DFT results

formula & system & method & remark & result \\
\hline
Sb_5/1T-PtSe$_{2}$ (monolayer) & most stable cluster geometry obtained, surface reaction not included & rev-vdW-DF2 & the same calculation in r2SCAN+rVV10 missed its lab check & per-atom atomization energy of the supported cluster, to free atoms and the bare surface 2.49 eV; reaction energy for dissociation into adsorbed fragments of 3 and 2 atoms 1.85 eV \\
supported In6 cluster on low-cristobalite SiO$_{2}$(101) covered with OSiMe3 at 2.4 groups/nm² and OH at 2.4 groups/nm² & most stable cluster geometry obtained, surface reaction not included & HSE06+D3(BJ)//r2SCAN+rVV10 & the same calculation in r2SCAN+rVV10 missed its lab check; may include a change of the surface itself & per-atom atomization energy of the supported cluster, to free atoms and the bare surface 1.68 eV \\